Computed values

SevenNet-l3i5+D3(BJ) (machine-learned potential) gives Zr2N2O [#139] a formation energy of -2.05 eV/atom.